DFT-PBEsol predicts that Y4SeTe5 (C2/m, #12) (-1.2% biaxial strain parallel to (010)) has a volume of 31.6 Å³/atom.